Simulation summary

Cu2CdSnSeS3 (Cm) | HSE06+D3 | calculated smallest direct gap: 1.16 eV | calculated Eg (with SOC): 1.15 eV | crystallographic density Dx: 5.19 g/cm3 | E_compound − E_competing phases: 2 meV atom⁻¹
Ca16Zr15RuO48 (P-1) | r2SCAN0 (remark: the magnetic order is undecided) | maximum local moment m_max: 1.23 Bohr magnetons | magnetization: 0.02 T
ScSeS (C2/m) | r2SCAN+rVV10 | crystallographic density Dx: 4.06 g/cm3 | E_compound − E_competing phases: 116 meV atom⁻¹ | E_coh: 4.98 eV/atom
YHf4N4 (I4/m) | DFT (r2SCAN) | average volume per atom: 13.5 Å³ per atom
Mn3Fe (110) surface (Pmmm) | the study of adsorption in BEEF-vdW (on RPBE's structures) | BEEF-vdW error estimate for E_ads(O): 0.35 eV
CsGaS3 (P2_1/c) | DFT (r2SCAN) | crystallographic density Dx: 3.32 g/cm3 | E_compound − E_competing phases: 7 meV atom⁻¹ | E_coh: 3.48 eV/atom
Mg3Ag4In (R-3m), (01-18) surface, slab: large | BEEF-vdW, on RPBE's structures | ΔE_ads of H* (DFT, BEEF-vdW): 0.16 eV | ΔE_CO* (BEEF-vdW): -0.36 eV | ΔΔE_ads(H − CO) from DFT with BEEF-vdW: 0.52 eV
La3AgSnSe7 (P63) | r2SCAN+rVV10 | average volume per atom: 26.6 Å³ per atom
DyRhSi (Pnma) | hybrid DFT (HSE06) (remark: 4f levels left out) | calculated band gap: 0.00 eV
La3CoGe3 (Imm2) | DFT (r2SCAN) | formation energy: -0.75 eV/atom
RbPdCd3 (0001) surface (R-3m) | r2SCAN+rVV10 | WF: 2.49 eV
ZrCoGa (11-21) surface (P-62m) | DFT (r2SCAN) (remark: on the ZrCo side of (11−21), N next to Co and Zr, H to Co) | ΔE‡_diss(NH3*, r²SCAN): 0.57 eV | r2SCAN saddle-point energy for NH3 dissociation: -0.564 eV